Simulation summary

With PW91, we obtain for rhombohedral AlScO3 (space group R32) (remark: doubtful) a hole effective mass (harmonic mean over directions) of 1.764 m_e.
With DFT-PBE, we obtain for SrCaTi2O6 (space group Cmcm) (+2% biaxial strain in the (001) plane) (remark: doubtful) a hole effective mass (harmonic mean over directions) of 1.864 m_e.
With DFT-PBEsol, we obtain for KLaZr2O6 (space group Amm2) a hole effective mass (harmonic mean over directions) of 1.422 m_e.
With DFT-PBE, we obtain for Cd4HgS5 (space group I-4m2) a hole effective mass (harmonic mean over directions) of 0.230 m_e.
With DFT-PBEsol, we obtain for tetragonal Sn2CdMgP4 (space group I-4) (+1% (001) biaxial strain) a hole effective mass (harmonic mean over directions) of 0.184 m_e, a total energy per atom referenced to zero strain of 1.097 meV atom⁻¹ and a direction-averaged in-plane stress σip (positive for tension) of 0.733 GPa.
With DFT (LDA), we obtain for rhombohedral AsI3 (space group R-3) (external pressure of 1 GPa) a hole effective mass (harmonic mean over directions) of 0.726 m_e.
With DFT-PBE, we obtain for a sheet of Hf3S4Se2 (-0.5% uniaxial strain in its plane, at right angles to a shortest lattice vector) a hole effective mass (harmonic mean over directions) of 0.224 m_e, a total energy per atom referenced to zero strain of 0.264 meV atom⁻¹ and an in-plane uniaxial stress (+ tensile, − compressive) of -0.371 N/m.
With DFT-PBE, we obtain for orthorhombic Hf2PbBaO6 (space group Pmm2) (+2.4% [001] uniaxial strain) (remark: doubtful) a hole effective mass (harmonic mean over directions) of 1.849 m_e.
Calculations on tetragonal HfGeO4 (space group P-4m2) with DFT (LDA) (remark: doubtful) yield a hole effective mass (harmonic mean over directions) of 1.645 m_e.
Calculations on rhombohedral CsKH6SnO6 (space group R3) with DFT-r2SCAN (remark: doubtful) yield a hole effective mass (harmonic mean over directions) of 4.495 m_e.
Calculations on monoclinic ZrSc2MgO6 (space group P2_1/c) with DFT-PBEsol yield a hole effective mass (harmonic mean over directions) of 0.996 m_e.
With rSCAN, we obtain for orthorhombic Ti2N2O (space group Cmc2_1) (-2% (100) biaxial strain) (remark: doubtful) a hole effective mass (harmonic mean over directions) of 2.162 m_e.
With DFT-PBE, we obtain for orthorhombic ZnNa2Se2 (space group Ibam) (fixed Na2ZnS2 cell) a hole effective mass (harmonic mean over directions) of 0.478 m_e.
Calculations on trigonal AlGa2In3As6 (space group P3m1) with DFT-r2SCAN yield a hole effective mass (harmonic mean over directions) of 0.107 m_e, a shear modulus (VRH average) of 34.67 GPa, a modulus of elasticity (Hill average) of 88.06 GPa, an elastic modulus C11 of 112.7 GPa and an elastic modulus C12 of 42.80 GPa.
Calculations on Hg6Si2O7 (space group C2/m) (-0.5% uniaxial strain along [010]) with DFT-PBE yield a hole effective mass (harmonic mean over directions) of 0.677 m_e.
With WC, we obtain for LuScSi2O7 (space group C2) (+1.8% shear strain between [010] and [001]) a hole effective mass (harmonic mean over directions) of 3.073 m_e.
With AM05, we obtain for monoclinic ZrGeSi2O8 (space group C2/m) (external pressure of 8 GPa) a hole effective mass (harmonic mean over directions) of 1.465 m_e.
Calculations on orthorhombic SnCP2H5I3 (space group Amm2) with PBE+D3(BJ) yield a hole effective mass (harmonic mean over directions) of 0.796 m_e.
Calculations on orthorhombic Si2CO6 (space group C222) (external pressure of 2.5 GPa) with AM05 (remark: doubtful) yield a hole effective mass (harmonic mean over directions) of 2.215 m_e.
With PBE+D3(BJ), we obtain for monoclinic Zn3Cd4BeTe8 (space group Pm) (+2% (100) biaxial strain, out-of-plane dimension fixed) a hole effective mass (harmonic mean over directions) of 0.263 m_e.
With PBE+D3(BJ), we obtain for Hf5S3Se7 (space group Cm) a hole effective mass (harmonic mean over directions) of 0.322 m_e.
Calculations on perovskite TaKO3 (-4.5% [111] uniaxial strain) with DFT-PBE (remark: doubtful) yield a hole effective mass (harmonic mean over directions) of 1.504 m_e.
With DFT-r2SCAN, we obtain for tetragonal AlYLa2O6 (space group P4/mmm) (remark: doubtful) a hole effective mass (harmonic mean over directions) of 0.688 m_e.
With PBE+D4, we obtain for hexagonal Al2GaN3 (space group P6_3mc) (+1.8% shear deformation between [1-100] and [0001]) a hole effective mass (harmonic mean over directions) of 0.792 m_e.